{"formula": "AlGa2LuO6", "sg": "R3, rhombohedral", "xc": "DFT-PBE", "bulk modulus B [GPa]": 172}